Q: What does r²SCAN give for orthorhombic W2NbTa [No. 47]?
A: The length of lattice vector a is 3.229 Å, the b is 4.548 Å and the cell parameter along the c axis is 4.581 Å.

Task: estimate the r²SCAN result for rhombohedral In4CdAs4Se [No. 160].
Answer: length of lattice vector a 4.321 Å and cell parameter along the c axis 53.05 Å

Task: estimate the r²SCAN result for arsenic replacing tellurium (As_Te) (site 2 of 7) in monoclinic Zn3Hg2Cd2Te7 [No. 8] (sublattice concentration 1/21).
Answer: length of lattice vector a 7.738 Å, b 4.472 Å, cell parameter along the c axis 25.96 Å, ⟨d_NN⟩ (dopant site, 4-fold coordination) 2.565 Å and volume change per atom -1.376 %

Task: estimate the r²SCAN result for Ta4V9 [R-3m].
Answer: length of lattice vector a 4.962 Å and cell parameter along the c axis 27.24 Å